Simulation summary

* Cd₂Ge₂PBi₃ in No. 5: DFT-PBEsol average distance from Bi to its 4 nearest neighbors 2.820 angstrom
* (101)-oriented In₄CuNi surface in No. 123, 3.6-Å-thick slab: DFT-HSE06 (remark: doubtful) electron work function 4.0 eV
* Pd₈PtFeMn₂ in No. 8: DFT-r2SCAN volume 15 A^3/atom
* SrMgZn in P-6m2, (11-20) surface, 9.6 Å film: DFT-HSE06 (remark: doubtful: it includes the strain energy of another functional's geometry) γ_surf 0.7 J/m²